{"formula": "Ru(0001) with one atom added on the surface", "case": "reaction Ru(CO)5* → Ru(CO)5(g) at the added Ru atom (originally bonded to 3 Ru), 1.57 nm² cell", "xc": "r2SCAN+rVV10", "remark": "not checked against measurements; a state may be metastable; its electronic state is in doubt", "desorption energy of the volatile etch product [eV]": 3.51}